Simulation summary

| formula | case | functional | remark | trap energy E_T − E_V for the 0/-1 transition, with respect to the In₀.₅Ga₀.₅As valence band [eV] |
|---|---|---|---|---|
| near-interface In vacancy at Al₂O₃ on cation-terminated In₀.₅Ga₀.₅As(001) | 6.4 Å into the In0.5Ga0.5As from interface 2, the lower cation-terminated (001) face of In0.5Ga0.5As against Al2O3, at a site bonded to 4 As | r2SCAN | one site in one model; a metastable level in HSE06; the defect moves or rebonds away from this site; the same calculation in HSE06 missed its lab check | 0.01 |